Calculated properties

Task: estimate the DFT-r2SCAN result for tantalum monoxide (space group #166).
Answer: density of states N(E) averaged over approximately EF ± 0.2 eV 0.400 states/eV per atom and mean Fermi velocity ⟨vF⟩ 8.245 10⁵ m/s

Q: What does DFT-r2SCAN give for Y₂Cu₃Zn (space group #8)?
A: The unit cell dimension a is 9.702 Å, the cell length b is 4.306 Å, the unit-cell parameter c is 6.889 Å, the density is 6.649 g/cc, the average nearest-neighbor distance ⟨dNN⟩ is 2.622 Å and the cell angle beta (conventional cell) is 131.1 degrees.

Q: What does GAM give for V₃PdN (space group #221)?
A: The density of states N(E) averaged over approximately EF ± 0.2 eV is 0.992 states/eV per atom.

Task: estimate the DFT-PBEsol result for C54-titanium disilicide (uniaxial strain ∥ [001]: -1.2%).
Answer: electron-phonon coupling parameter 0.264 and conduction-electron mean free path at 300 K 13.05 nm

Q: What does DFT-PBEsol give for Sn₆Si₃Ge (space group #160) (4.5 GPa)?
A: The average volume per atom is 26.8 Å^3/atom.

Q: What does DFT-r2SCAN give for LiSc₂NbO₆ (space group #146) ((0001) biaxial strain, ε = +4.5%)?
A: The lowest optical phonon frequency at Γ (imaginary shown as negative) is 147.3 cm-1.

Task: estimate the DFT-r2SCAN result for ScIrSi₃ (space group #107) (remark: without LO-TO splitting).
Answer: highest phonon wavenumber at q = 0 (without LO–TO splitting) 459 cm-1

Q: What does HISS give for MgZn₃SeTe₂S (space group #6)?
A: The calculated minimum direct band gap is 1.670 eV and the reciprocal of the direction-averaged inverse hole effective mass is 0.328 m₀.

Q: What does SevenNet-l3i5 (machine-learned potential) give for MgIn2ZnF6 (space group Fm-3m)?
A: The formation energy is -2.44 eV/atom.

Q: What does PET-MAD-S 1.6 (machine-learned potential) give for CaPd₂As₂P₂ (space group #71) (remark: doubtful: the cell and its end members may not have kept one structure)?
A: The CaPd₂P₄–CaPd₂As₄ mixing energy (I4/mmm endmembers as reference) is 29.08 meV/atom.

Q: What does DFT-r2SCAN give for In2Al2GaSb4As (space group Imm2)?
A: The average volume per atom is 30.2 Å^3/atom.

Q: What does GW (G₀W₀@PBEsol) give for delafossite CuInO2 (space group R-3m) (+1% uniaxial strain along [0001], other dimensions held)?
A: The calculated band gap is 1.34 eV.

Task: estimate the HSE12s result for AuPb (space group #11).
Answer: calculated band gap 0.00 eV

Task: estimate the DFT-HSE06 result for LaCuSi (space group P63/mmc).
Answer: lowest optical phonon frequency at Γ (imaginary shown as negative) 84.67 cm-1

Q: What does DFT-HSE06 give for YGa₃Al₂N₆ (space group #115) (at the lattice parameters of ScGa₃Al₂N₆)?
A: The calculated band gap is 2.98 eV.

Q: What does DFT-HSE06 give for NiCd₃O₄ (space group #47)?
A: The formation energy is -1.08 eV/atom.

Task: estimate the DFT-PBEsol result for YInGa (space group P3m1).
Answer: bulk modulus K 65 GPa

Task: estimate the DFT-r2SCAN result for Ba4SSe3 (space group Pmmm).
Answer: static relative permittivity 12.8

Task: estimate the r2SCAN+rVV10 result for zinc-blende BeS (space group F-43m).
Answer: total energy per atom referenced to the wurtzite (B4) structure -7.77 meV/atom

Task: estimate the DFT-r2SCAN result for Mg₂InRu₃Ir₃Sn₃ (space group #44).
Answer: calculated band gap 0.00 eV

Task: estimate the PET-OMAD-S (machine-learned potential) result for Cd₂MgSeTe₂ (space group #156).
Answer: second-order elastic constant C44 10.93 GPa, Poisson's ratio (Hill) 0.359, polycrystalline longitudinal sound velocity 3.390 km/s, transverse acoustic velocity vT in polycrystalline form 1.589 km/s and elastic-constant Debye temperature TD 168.3 K

Task: estimate the DFT-r2SCAN result for body-centered tetragonal indium (uniaxial strain ∥ [110]: +0.8%).
Answer: unit cell dimension a 3.219 Å, unit-cell parameter c 5.085 Å, density 7.236 g/cc, average nearest-neighbor distance ⟨dNN⟩ 3.219 Å, minimum distance from In to its nearest neighbors 3.219 Å and longest In bond length in the first coordination shell 3.420 Å
In experiments on unstrained In (I4/mmm), the density is 7.28 g/cm³ (298 K, from structural data). In experiments on unstrained In (tetragonal, I4/mmm), a = 4.598 Å (298 K, face-centred cell).

Task: estimate the OFR2 result for TiIr₇ (space group #225) ((001) biaxial strain, ε = -1%).
Answer: density of states N(E) averaged over approximately EF ± 0.2 eV 0.601 states/eV per atom, E_strain 5.879 meV/atom and mean in-plane stress σ∥ (positive = tensile) -6.588 GPa

Task: estimate the DFT-HSE06 result for Ta₂W₅ (space group #166).
Answer: density of states N(E) averaged over approximately EF ± 0.2 eV 0.318 states/eV per atom

Q: What does PBEsol+DMFT give for HfVSi₂O₇ (space group #5) (3 GPa)?
A: The largest persistent d-electron local moment in the paramagnet is 2.941 μB and the max. instantaneous d moment is 3.004 μB.

Q: What does DFT-PBEsol give for Mg₂CdZnSe₄ (space group #160) (remark: doubtful: the gap is so narrow that the bands may be inverted)?
A: The electron effective mass m* is 0.22 m₀.

Task: estimate the SevenNet-l3i5 (machine-learned potential) result for CaLaNi (space group #63).
Answer: average volume per atom 29.1 Å^3/atom

Q: What does DFT-PBEsol give for Ti₃S₃Se₂Te (space group #146) (2 GPa)?
A: The density of states N(E) averaged over approximately EF ± 0.2 eV is 0.333 states/eV per atom.

Task: estimate the DFT-HSE06 result for cubic BaMoO₃ (remark: without LO-TO splitting).
Answer: highest phonon wavenumber at q = 0 (without LO–TO splitting) 543 cm-1

Task: estimate the DFT-HSE06 result for CdInGaSe₂Te₂ (space group #5) (1 GPa).
Answer: calculated band gap 1.82 eV

Q: What does PET-OMAD-S (machine-learned potential) give for GaAlN₂ (space group #160) (remark: without LO-TO splitting)?
A: The highest phonon wavenumber at q = 0 (without LO–TO splitting) is 773 cm-1.

Q: What does HISS give for Ca3LaFe4C4 (space group I4mm) (-0.5% biaxial strain in the (100) plane)?
A: The calculated band gap is 0.00 eV.